DFT results

At the r²SCAN+U level, monoclinic AgFeF5 (No. 15) shows a crystal density of 4.26 g/cm^3.

At the r2SCAN level, trigonal Na2SeF6 (No. 162) shows a VB1–VB2 splitting of 2.06 eV.

According to r²SCAN+rVV10, monoclinic Na2ZrSn3Se6 (No. 12) has a shortest Zr–Se distance of 2.70 Å, a shortest Sn–Se distance of 2.86 Å and a shortest Na–Se distance of 2.95 Å.

At the r2SCAN level, the 193Ir Mössbauer effect in tetragonal Sc2TaIr9 (No. 123) shows a site-averaged isomer shift δIS (rel. to Ir metal) of 0.62 mm/s.